Q: What does N12-SX give for the CdAl4As4Se(11-20) surface (No. 160) (8.1 Å thick layer) (remark: doubtful: it includes the strain energy of another functional's geometry)?
A: The surface energy is 0.66 J/m2.

Q: What does DFT-HSE06 give for a V_O[0] center (site 2 of 3) in Sr3La4O9 (No. 146) (vs. pure elements, 32 atoms/cell) (remark: doubtful: it includes the strain energy of another functional's geometry)?
A: The formation energy is 5.97 eV.